First-principles data

Crystal; Case; Functional; Remark; Result
monoclinic HfO₂; Sn_Hf center, spin-polarized, total moment 0 μB at charge state 0 and 1 μB at charge state -1; HISS; "one charge is never the lowest (negative U); such values missed their lab check"; vertical photoionization energy for electron emission from charge state -1 2.57 eV
oxidation of the Si-Si bond in the silicon cluster model SiH(SiH₃)(OH)-SiH₃ by H₂O₂ in aqueous solution; 3 extra explicit H2O, [etchant] = 1 M, multistep oxidation, not the lowest path found; PBE0-D3(BJ)/SMD//B3LYP-D4; this method missed its lab check; Gibbs free energy barrier at 25 °C (largest rise from the reactants or any preceding minimum) 96.1 kJ mol⁻¹